Calculated properties

r2SCAN+SOC predicts that a neutral vacancy on the Au sublattice (site 3 of 3) in Au-Ag-Cu compound Au<sub>5</sub>Ag<sub>6</sub>Cu (space group Immm) (simulation box of 36 atoms) has a near-Fermi-level density of states (DOS, window half-width ≈ 0.4 eV) of 0.264 states/eV per atom.
r2SCAN+D3(BJ) gives Pb at the Sb position (next to 4 Se and 2 Te) in Bi<sub>4</sub>Sb<sub>2</sub>Se<sub>4</sub>Te<sub>5</sub> (space group P1) (1 in every 4 substituted) an a-axis lattice constant of 4.242 angstrom, a unit-cell edge length b of 10.46 angstrom, a unit cell dimension c of 11.28 angstrom, a mean dopant-site bond length (CN = 6) of 3.099 angstrom and a per-atom volume change ΔV/V<sub>0</sub> of -0.174 %.
HSE predicts that a (10-10) slab of Ni-In compound Ni<sub>3</sub>In (space group P6<sub>3</sub>/mmc) (13.7 Å slab) has a total magnetic moment per atom of 0.5 μB/atom.
PET-MAD-S 1.6 (machine-learned potential) gives La4AsTe3 (space group I4/mmm) a formation enthalpy of -1.9 eV/atom.